{"compound": "bare, unpassivated (-111) surface of the monoclinic polymorph of ZrO2", "system": "surface O atom (bonded to 3 Zr, and to Sn of the adsorbate; 0.4 Å below the adsorbate-free surface's top heavy atom) beside intact adsorbed Sn(NMe2)4, coverage 0.75 × 10¹⁴ cm⁻²", "method": "PBEsol ΔSCF on r2SCAN+rVV10 geometries", "remark": "its lab check passed, but had no case like this", "O 1s binding energy (referenced to the vacuum level of the adsorbate-free surface, calibrated to one measured line) [eV]": 535.08, "XPS chemical shift of O 1s from the substrate component [eV]": -0.26}
{"compound": "monoclinic HfO2(-111) fluorinated to 18.3 F atoms/nm²", "system": "O atom (bonded to H and C; donating an H bond to F) of intact adsorbed CF3COOH, coverage 0.76 × 10¹⁴ cm⁻²", "method": "HSE06 ΔSCF on r2SCAN+rVV10 geometries", "remark": "its lab check passed, but had no case like this; the surface is metastable, as it has a lower form; a bond of the surface opens", "O 1s binding energy (referenced to the vacuum level of the adsorbate-free surface, calibrated to one measured line) [eV]": 541.10, "XPS chemical shift of O 1s from the substrate component [eV]": 3.16}
{"compound": "clean Cu(111)", "system": "O atom (in C4O4W; bonded to C; one of 4 alike) of the adsorbed product of the step W(CO)5* → W(CO)4* + CO* (earlier: W(CO)6 dissociates at its bond to CO), coverage 1.14 × 10¹⁴ cm⁻²", "method": "RPBE ΔSCF on r2SCAN+rVV10 geometries", "remark": "its lab check passed, but had no case like this; the product may have lower forms", "O 1s binding energy (referenced to the Fermi level, calibrated to one measured line) [eV]": 531.55}
{"compound": "HfO2 (monoclinic, (010) orientation) between TiN(001) electrode layers", "system": "O atom (bonded to 3 Hf at 2.08 to 2.16 Å and 1 Ti at 2.23 Å; 2.9 Å from the defect's centre; 2.2 Å into the monoclinic HfO2(010) from the electrode's outer plane) at an O vacancy (2.2 Å into the monoclinic HfO2(010) from the electrode's outer plane) in a stack", "method": "r2SCAN ΔSCF", "remark": "atoms' shifts narrowly missed their lab check; one small model of the interface; the stack has a lower, rebuilt form; the oxide's binding energies are probably too high", "O 1s BE (vs. E_F, calibrated to one measured line) [eV]": 531.57}
{"compound": "bare (110) surface of rutile TiO2", "system": "surface O atom (bonded to H and 2 Ti; level with the adsorbate-free surface's top heavy atom) beside reacted hexafluoroacetylacetone (enol) (split into C5HF6O2 (on Ti) and H (on O)), coverage 0.87 × 10¹⁴ cm⁻²", "method": "PBEsol ΔSCF on r2SCAN+rVV10 geometries", "remark": "its lab check passed, but had no case like this; other products may be lower", "O 1s binding energy (referenced to the vacuum level of the adsorbate-free surface, calibrated to one measured line) [eV]": 537.23, "XPS chemical shift of O 1s from the substrate component [eV]": 1.11}
{"compound": "α-cristobalite SiO2(101) with 4.9 single silanols per nm²", "system": "surface O atom (bonded to H and Si, and to Zr of the adsorbate; donating an H bond to O; 0.1 Å above the adsorbate-free surface's top heavy atom) beside the adsorbed product of the step O-Zr(NMe2)3* + O3 → O-Zr(NMe2)2(NMeCH2-OOOH)* (earlier: Zr(NMe2)4 binds at O-H and loses NMe2 as HNMe2), coverage 0.61 per nm²", "method": "HSE06 ΔSCF on r2SCAN+rVV10 geometries", "remark": "its lab check passed, but had no case like this; the product may have lower forms", "O 1s binding energy (referenced to the vacuum level of the adsorbate-free surface, calibrated to one measured line) [eV]": 538.53, "XPS chemical shift of O 1s from the substrate component [eV]": 0.58}
{"compound": "OH-terminated β-Ga2O3(010) with 5.8 terminal and 5.8 bridging hydroxyls per nm²", "system": "surface O atom (bonded to H and Ga, and to Sn of the adsorbate; donating an H bond to O; 0.4 Å below the adsorbate-free surface's top heavy atom; one of 2 alike) beside the adsorbed product of the step O-H* + O-Sn(NMe2)3* → (O)2Sn(NMe2)2* + HNMe2 (earlier: Sn(NMe2)4 binds at O-H and loses NMe2 as HNMe2), coverage 0.73 × 10¹⁴ cm⁻²", "method": "r2SCAN ΔSCF on r2SCAN+rVV10 geometries", "remark": "its lab check passed, but had no case like this; the product may have lower forms", "O 1s binding energy (referenced to the vacuum level of the adsorbate-free surface, calibrated to one measured line) [eV]": 536.83, "XPS chemical shift of O 1s from the substrate component [eV]": 1.09, "O 1s initial-state shift vs. the substrate line [eV]": 0.45, "final-state term of ΔE_B(O 1s) relative to the substrate peak [eV]": 0.64}
{"compound": "Ir(111), with a quarter layer of O in fcc hollows (2×2)", "system": "O atom (in C4CrO4; bonded to C, and to Ir of the surface) of reacted Cr(CO)6 (split into C4CrO4 (on Ir), CO2 (with O from the slab, with no bond to the surface) and CO (on Ir)), coverage 0.98 per nm²", "method": "RPBE ΔSCF on r2SCAN+rVV10 geometries", "remark": "its lab check passed, but had no case like this; other products may be lower", "O 1s binding energy (referenced to the Fermi level, calibrated to one measured line) [eV]": 531.39}